First-principles data

Q: What does r2SCAN+rVV10 give for a single adatom of Cu on Al(111) with one quarter of its top-layer sites taken by Ag (remark: the added element's arrangement is assumed)?
A: The adatom–Al bond length (shortest) at the lowest-barrier diffusion transition state is 2.31 Å, the adatom height at the transition state of the easiest hop, relative to the clean surface's outermost atom is 1.58 Å and the absolute Hirshfeld spin moment of the adatom at the saddle point of the easiest hop is 0.00 μ_B.